Within r2SCAN+rVV10, WKO2N (Pma2) is found to have a formation enthalpy of -1.75 eV atom⁻¹.
BeLiP (P6_3/mmc) was studied in HSE06 hybrid DFT, where its formation enthalpy equals -0.62 eV atom⁻¹.